Simulation summary

Q: What does DFT-r2SCAN give for Cu2Dy2Ge3 [Cmcm]?
A: The G is 69 GPa and the E is 171 GPa.

Task: estimate the DFT-r2SCAN result for Mn2HF3 [P21/c].
Answer: ΔHf -2.13 eV atom⁻¹

Task: estimate the r2SCAN+rVV10 result for the At3LiPb(01-11) surface [P3m1] (remark: perhaps lowered by a distortion).
Answer: surface energy σ 0.26 J m⁻²

Task: estimate the a fit to the RPA's screening (on r2SCAN's bands) result for Ca3PbS4 [I4/mmm].
Answer: inverse screening length μ 1.24 Å⁻¹

Q: What does PBE0 give for Ba5O21Si8 [C2/c]?
A: The calculated band gap Eg is 7.03 eV.

Task: estimate the DFT-r2SCAN result for the yttrium hexaboride(111) surface [Pm-3m].
Answer: WF 4.17 eV
As measured, YB6 (Pm-3m) has a work function of 2.22 eV (thermionic emission).

Q: What does DFT-HSE06 give for SrAl4C2N2 [P42/m]?
A: The calculated band gap Eg is 2.09 eV.

Task: estimate the DFT-r2SCAN result for kyanite (Al2O5Si).
Answer: ρ 3.67 g/cc, E_compound − E_competing phases -6 meV per atom and cohesive energy (E_coh) 6.46 eV atom⁻¹
In the lab, it shows a density of 3.675 g/cm³ (kyanite, X-ray density).

Q: What does DFT-r2SCAN give for B4 magnesium selenide?
A: The optical dielectric constant calculated with r2SCAN is 4.24.
In the lab, MgSe (rock salt, Fm-3m) shows an electronic permittivity of 5.9.

Task: estimate the DFT-r2SCAN result for Mg7N2Sc3 [P6_3/mmc].
Answer: compression modulus 63 GPa

Q: What does r2SCAN's bands fitted to HSE06's (with spin-orbit coupling) give for AsScTe3 [Pnma] (temperature: 600, bands: hse06, carriers: holes, doping: 19)?
A: The energy gap Eg of the band structure used, at the HSE06+SOC level is 0.61 eV.

Task: estimate the DFT-r2SCAN result for lithium niobate [Pca2_1].
Answer: compression modulus 109 GPa
As measured, LiNbO3 (trigonal, R3c) has a bulk modulus of 114.9 GPa (single crystal, 293 K, Hill average of single-crystal constants, adiabatic, resonance).

Q: What does DFT-r2SCAN give for IrO12Sc6 [R-3]?
A: The thermal-conductivity-weighted median phonon mean free path at room temperature from r2SCAN BTE calculations is 51.8 nm, the four-phonon contribution to the total scattering rate of heat-carrying phonons at room temperature (BTE, r2SCAN) is 15.5 % and the κ_lat/α_linear (r2SCAN, 300 K) is 0.93 MW/m.

Task: estimate the DFT-r2SCAN result for beryllium arsenide [P4_2/nmc].
Answer: ρ 3.96 g/cc, E_compound − E_competing phases 13 meV per atom and cohesive energy (E_coh) 3.60 eV atom⁻¹

Q: What does the Bethe-Salpeter equation (on r2SCAN's bands, from G0W0's gap) give for CsI2K [P4/mmm] (gap: G0W0)?
A: The calculated E_opt (lowest bright exciton, QP gap from G0W0) is 5.52 eV.

Q: What does HSE06+D3 give for HfS4Sn [P-3m1]?
A: The magnetization M is 0.00 μ_B/atom.

Task: estimate the DFT-r2SCAN result for BeGeP2 [P-4m2].
Answer: largest eigenvalue of κ_lat (r2SCAN, phonon BTE, T = 300 K) 96.76 W/(m·K) and lattice thermal conductivity enhancement on isotopic purification at room temperature (r2SCAN) 34.1 %

Q: What does DFT-r2SCAN give for B6Dy2Fe [Pmma]?
A: The G is 175 GPa and the E is 406 GPa.

Q: What does DFT-PBEsol give for KPtIr2O6 [Cmmm]?
A: The G is 80 GPa and the E is 212 GPa.

Q: What does perturbation theory (r2SCAN) give for Hg2InNaTe4 [I-4] (temperature: 600, bands: hse06, carriers: holes, doping: 19)?
A: The ε∞ (AMSET input) is 9.2.

Q: What does DFT-HSE06 give for GaO7SbScY [Ima2]?
A: The calculated band gap Eg is 4.57 eV.

Task: estimate the DFT-HSE06 result for O6PoTi2 [C2/c].
Answer: magnetization M 0.00 μ_B/atom

Task: estimate the DFT-r2SCAN result for the BaNPSr2(11-22) surface [P6_3/mmc] (remark: perhaps lowered by a distortion).
Answer: surface energy σ 0.65 J m⁻²

Q: What does DFT-HSE06 give for Nb3O6Sc [R-3c]?
A: The total (electronic + ionic) dielectric constant is 14.2.